formula & symmetry & system & theory & calculated band gap [eV] \\
\hline
CdIn2GeSbAs3 & Cm & -1.5% uniaxial strain along [010] & HSE06 & 0.3 \\